Simulation summary

formula & system & theory & remark & ¹⁷O QCC (C_Q) [MHz] \\
\hline
amorphous InGaZnO4 (cooled at 270 K/ps) & O atom (bonded to 3 Ga; 2.79 Å from the defect) at an O vacancy holding one H (charge -1; as H on metal; the missing O was bonded to 1 In, 1 Ga and 2 Zn; nearest metals Ga at 1.9 Å, Zn at 2.4 Å, Zn at 2.5 Å, In at 2.9 Å and Ga at 3.4 Å) & LAK on r²SCAN geometries & such values missed their lab check; a learned potential made the glass; it may ionize in a larger cell; metals trap two of the electrons, and in HSE06 such forms are almost never as stable as charge +1 & 4.80 \\